Simulation summary

slab of Si0.5Ge0.5(100)-(2×1) with one H at each end of every surface dimer, recoil ejection of GeH from the surface, kick along the outward normal to the group GeH as a whole, which has 1 Ge-Ge and 2 Ge-Si bonds to the surface and whose Ge lies 1.46 Å below the highest atom, 1.22 nm² cell at 0 K
functional: r2SCAN molecular dynamics
remark: not checked against measurements
kinetic energy left in the outward centre-of-mass motion of GeH once free of the surface, estimated for a recoil of 9.53 eV: 0.51 eV